scalar-relativistic r2SCAN predicts that a two-atom system of uncharged K and Ta in free space (lowest-energy spin-unrestricted solution found) has a ⟨S²⟩ at 1.3 Å of 6.02, a ⟨S²⟩ at 1.4 Å of 6.02, a ⟨S²⟩ at 1.5 Å of 6.03, a ⟨S²⟩ at 1.6 Å of 6.03, a ⟨S²⟩ at 1.8 Å of 6.04 and a ⟨S²⟩ at 2 Å of 6.08.

scalar-relativistic r2SCAN gives an isolated pair of neutral Ge and Rh atoms (lowest electronic state found, spin-unrestricted) a ⟨S²⟩ at 0.7 Å of 0.76, a ⟨S²⟩ at 0.8 Å of 0.76, a ⟨S²⟩ at 0.9 Å of 3.76, a ⟨S²⟩ at 1 Å of 3.76, a ⟨S²⟩ at 1.1 Å of 0.75 and a ⟨S²⟩ at 1.2 Å of 0.75.

scalar-relativistic r2SCAN predicts that a two-atom system of uncharged Co and Br in free space (lowest-energy spin-unrestricted solution found) has a ⟨S²⟩ at 0.6 Å of 0.00, a ⟨S²⟩ at 0.7 Å of 0.00, a ⟨S²⟩ at 0.8 Å of 0.00, a ⟨S²⟩ at 0.9 Å of 0.00, a ⟨S²⟩ at 1 Å of 2.00 and a ⟨S²⟩ at 1.1 Å of 2.01.

scalar-relativistic r2SCAN predicts that a two-atom system of uncharged Co and Zn in free space (lowest-energy spin-unrestricted solution found) has a ⟨S²⟩ at 0.25 Å of 3.77, a ⟨S²⟩ at 0.3 Å of 0.75, a ⟨S²⟩ at 0.35 Å of 0.75, a ⟨S²⟩ at 0.4 Å of 0.76, a ⟨S²⟩ at 0.45 Å of 0.76 and a ⟨S²⟩ at 0.5 Å of 0.76.

scalar-relativistic r2SCAN gives an isolated pair of neutral Be and Cd atoms (lowest electronic state found, spin-unrestricted) a ⟨S²⟩ at 0.125 Å of 2.01, a ⟨S²⟩ at 0.15 Å of 2.01, a ⟨S²⟩ at 0.2 Å of 2.02, a ⟨S²⟩ at 0.25 Å of 2.03, a ⟨S²⟩ at 0.3 Å of 2.03 and a ⟨S²⟩ at 0.35 Å of 2.03.

scalar-relativistic r2SCAN predicts that a two-atom system of uncharged Li and Ca in free space (lowest-energy spin-unrestricted solution found) has a ⟨S²⟩ at 0.3 Å of 3.75, a ⟨S²⟩ at 0.35 Å of 3.75, a ⟨S²⟩ at 0.4 Å of 3.75, a ⟨S²⟩ at 0.45 Å of 3.75, a ⟨S²⟩ at 0.5 Å of 3.75 and a ⟨S²⟩ at 0.6 Å of 3.75.

scalar-relativistic r2SCAN gives an isolated pair of neutral Sr and Y atoms (lowest electronic state found, spin-unrestricted) a ⟨S²⟩ at 1.3 Å of 3.76, a ⟨S²⟩ at 1.4 Å of 3.76, a ⟨S²⟩ at 1.5 Å of 3.76, a ⟨S²⟩ at 1.6 Å of 3.76, a ⟨S²⟩ at 1.8 Å of 3.77 and a ⟨S²⟩ at 2 Å of 3.78.

scalar-relativistic r2SCAN predicts that an isolated pair of neutral Cr and Ag atoms (lowest electronic state found, spin-unrestricted) has a ⟨S²⟩ at 2 Å of 8.84, a ⟨S²⟩ at 2.2 Å of 8.87 and a ⟨S²⟩ at 2.4 Å of 8.91.

scalar-relativistic r2SCAN gives a two-atom system of uncharged Li and Hf in free space (lowest-energy spin-unrestricted solution found) a ⟨S²⟩ at 0.125 Å of 8.76, a ⟨S²⟩ at 0.15 Å of 8.76, a ⟨S²⟩ at 0.2 Å of 8.76, a ⟨S²⟩ at 0.25 Å of 8.76, a ⟨S²⟩ at 0.3 Å of 8.76 and a ⟨S²⟩ at 0.35 Å of 3.77.

scalar-relativistic r2SCAN predicts that a two-atom system of uncharged Be and Zr in free space (lowest-energy spin-unrestricted solution found) has a ⟨S²⟩ at 0.35 Å of 2.00, a ⟨S²⟩ at 0.4 Å of 2.00, a ⟨S²⟩ at 0.45 Å of 0.00, a ⟨S²⟩ at 0.5 Å of 0.00, a ⟨S²⟩ at 0.6 Å of 0.00 and a ⟨S²⟩ at 0.7 Å of 0.00.

scalar-relativistic r2SCAN gives a two-atom system of uncharged Li and Hg in free space (lowest-energy spin-unrestricted solution found) a ⟨S²⟩ at 2.6 Å of 0.76.

scalar-relativistic r2SCAN predicts that an isolated pair of neutral Na and S atoms (lowest electronic state found, spin-unrestricted) has a ⟨S²⟩ at 0.4 Å of 3.75, a ⟨S²⟩ at 0.45 Å of 0.76, a ⟨S²⟩ at 0.5 Å of 0.77, a ⟨S²⟩ at 0.6 Å of 0.76, a ⟨S²⟩ at 0.7 Å of 0.76 and a ⟨S²⟩ at 0.8 Å of 0.76.

scalar-relativistic r2SCAN predicts that an isolated pair of neutral C and Si atoms (lowest electronic state found, spin-unrestricted) has a ⟨S²⟩ at 0.3 Å of 0.00, a ⟨S²⟩ at 0.35 Å of 0.00, a ⟨S²⟩ at 0.4 Å of 0.00, a ⟨S²⟩ at 0.45 Å of 0.00, a ⟨S²⟩ at 0.5 Å of 0.00 and a ⟨S²⟩ at 0.6 Å of 0.00.

scalar-relativistic r2SCAN predicts that a two-atom system of uncharged Ne and I in free space (lowest-energy spin-unrestricted solution found) has a ⟨S²⟩ at 0.2 Å of 3.75, a ⟨S²⟩ at 0.25 Å of 3.75, a ⟨S²⟩ at 0.3 Å of 0.75, a ⟨S²⟩ at 0.35 Å of 0.75, a ⟨S²⟩ at 0.4 Å of 0.75 and a ⟨S²⟩ at 0.45 Å of 0.75.

scalar-relativistic r2SCAN gives a two-atom system of uncharged N and Ir in free space (lowest-energy spin-unrestricted solution found) a ⟨S²⟩ at 1.1 Å of 0.00, a ⟨S²⟩ at 1.2 Å of 0.00, a ⟨S²⟩ at 1.3 Å of 0.00, a ⟨S²⟩ at 1.4 Å of 0.00 and a ⟨S²⟩ at 1.5 Å of 0.00.

scalar-relativistic r2SCAN predicts that a two-atom system of uncharged Ar and Se in free space (lowest-energy spin-unrestricted solution found) has a ⟨S²⟩ at 0.2 Å of 2.00, a ⟨S²⟩ at 0.25 Å of 2.01, a ⟨S²⟩ at 0.3 Å of 2.01, a ⟨S²⟩ at 0.35 Å of 2.00, a ⟨S²⟩ at 0.4 Å of 2.00 and a ⟨S²⟩ at 0.45 Å of 2.01.